Simulation summary

HSE run on V15Mn (Cmmm), vanadium-site iron (site 1 of 7), 1 in 30 finished: electronic density of states near the Fermi level (within about 0.4 eV) = 0.865 states/eV per atom
r²SCAN+SOC run on Ta2Au (Fmmm), Zr substituting for Ta, 12.5% Zr finished: electronic density of states near the Fermi level (within about 0.4 eV) = 0.718 states/eV per atom